With harmonic transition-state theory on RPBE//rev-vdW-DF2, we obtain for the decomposition of *HCOOH to *HCO and *OH on PF3-modified Ru(0001) (PF3 coverage 2.9 nm⁻²) (supercell area of 1.02 nm²) (remark: any barrier to entering the layer is left out) a log10(sr) at 300 °C, with sr the reactive sticking coefficient without blocking by the layer of -9.7.

Calculations on the elementary step H2O* → OH* + H* on N(CH3)2-covered Mo(110) with 4.5 preadsorbed N(CH3)2 per nm² (supercell area of 1.12 nm²) with harmonic transition-state theory on r2SCAN+rVV10//rev-vdW-DF2 (remark: the same calculation in rev-vdW-DF2 missed its lab check on clean surfaces' barriers; the layer rearranges into a higher form than its reference, and a lower one may exist; any barrier to entering the layer is left out) yield a log10(sr) at 300 °C, with sr the reactive sticking coefficient without blocking by the layer of -2.2.

Calculations on SiHCl3* ⟶ SiCl3* + H* on a 3.4 nm⁻² EtCp-precovered, Si-terminated CoSi2(111) surface (supercell area of 1.49 nm²) with harmonic transition-state theory on RPBE//rev-vdW-DF2 (remark: the layer has a lower arrangement that the search missed; the barrier may be too high, as the path starts above the reactants' lowest state; the layer rearranges into a higher form than its reference, and a lower one may exist; the barrier may be too low, as DFT didn't follow the whole path; may be too fast, as any rise to the separated fragments isn't counted) yield a log10(sr) at 300 °C, with sr the reactive sticking coefficient without blocking by the layer of -32.1.

Calculations on the reaction SiH2I2* → SiHI2* + H* on Si-terminated C54-TiSi2(111) precovered with 3.9 (Cp) per nm² (supercell area of 1.82 nm²) with harmonic transition-state theory on optB88-vdW//rev-vdW-DF2 (remark: the same calculation in rev-vdW-DF2 missed its lab check on clean surfaces' barriers; the layer has a lower arrangement that the search missed; the layer rearranges into a higher form than its reference, and a lower one may exist; any barrier to entering the layer is left out; only an estimate, as no saddle converged) yield a log10(sr) at 300 °C, with sr the reactive sticking coefficient without blocking by the layer of -10.6.

With harmonic transition-state theory on rev-vdW-DF2, we obtain for NiCl2* → NiCl* + Cl* on Al/Ni-terminated NiAl(110) with 7.5 preadsorbed CH3 per nm² (supercell area of 0.94 nm²) (remark: this method missed its lab check on clean surfaces' barriers; the layer has a lower arrangement that the search missed; the saddle has no imaginary mode on a rigid slab; the layer rearranges into a higher form than its reference, and a lower one may exist; the barrier may be too low, as DFT didn't follow the whole path) a log10(sr) at 300 °C, with sr the reactive sticking coefficient without blocking by the layer of 0.0.

Calculations on the elementary step Ir(CH2CHCH2)(CO)3* → Ir(CH2CHCH2)(CO)2* + CO* on Ir(111) at an O precoverage of 7.4 nm⁻² (supercell area of 1.61 nm²) with harmonic transition-state theory on r2SCAN+rVV10//rev-vdW-DF2 (remark: the same calculation in rev-vdW-DF2 missed its lab check on clean surfaces' barriers; may be too fast, as any rise to the separated fragments isn't counted) yield a log10(sr) at 300 °C, with sr the reactive sticking coefficient without blocking by the layer of 0.0.

Calculations on the reaction HCOOH* → COOH* + H* on Rh(211) precovered with 1.7 (MeCp) per nm² (1.78 nm² cell) with harmonic transition-state theory on rev-vdW-DF2 (remark: this method missed its lab check on clean surfaces' barriers; the layer has a lower arrangement that the search missed; any barrier to entering the layer is left out; no saddle, as the path falls straight to the products) yield a log10(sr) at 300 °C, with sr the reactive sticking coefficient without blocking by the layer of 0.0.

With harmonic transition-state theory on rev-vdW-DF2, we obtain for the splitting of surface-bound SiH2I2 into adsorbed SiH2I and one iodine adatom on the silicon-terminated (112) face of tetragonal WSi2 precovered with 6.4 bromine atoms per square nanometer (supercell area of 1.24 nm²) (remark: this method missed its lab check on clean surfaces' barriers; the layer has a lower arrangement that the search missed; the surface itself rearranges; the layer rearranges into a higher form than its reference, and a lower one may exist) a log10(sr) at 300 °C, with sr the reactive sticking coefficient without blocking by the layer of -17.5.

Calculations on the reaction Si3H8* → SiH3SiHSiH3* + H* on Si-terminated MnP-type RhSi(011) (axes b < a < c) precovered with 4.4 PF3 per nm² (1.58 nm² cell) with harmonic transition-state theory on rev-vdW-DF2 (remark: this method missed its lab check on clean surfaces' barriers) yield a log10(sr) at 300 °C, with sr the reactive sticking coefficient without blocking by the layer of -7.8.

Calculations on the reaction RuCl2(CO)3* → RuCl2(CO)2* + CO* on Ru/Si-terminated CsCl-type RuSi(110) precovered with 16.5 Ru per nm² (0.97 nm² cell) with harmonic transition-state theory on RPBE//rev-vdW-DF2 (remark: the surface itself rearranges; the program warned about an electronic state; may be too fast, as any rise to the separated fragments isn't counted) yield a log10 of the probability of reaction per surface impingement from the gas at 300 °C of 0.0.

With harmonic transition-state theory on rev-vdW-DF2, we obtain for the reaction Co(CH2CHCH2)(CO)3* → Co(CH2CHCH2)(CO)2* + CO* on Co/Si-terminated CoSi(100) precovered with 2.6 N(CH3)2 per nm² (1.56 nm² cell) (remark: this method missed its lab check on clean surfaces' barriers; may be too fast, as any rise to the separated fragments isn't counted) a log10(sr) at 300 °C, with sr the reactive sticking coefficient without blocking by the layer of 0.0.

Calculations on the reaction SiH3CH3* → SiH2CH3* + H* on Si-terminated tetragonal MoSi2(112) precovered with 1.8 C6H6 per nm² (1.65 nm² cell) with harmonic transition-state theory on RPBE//rev-vdW-DF2 (remark: any barrier to entering the layer is left out) yield a log10(sr) at 300 °C, with sr the reactive sticking coefficient without blocking by the layer of -10.7.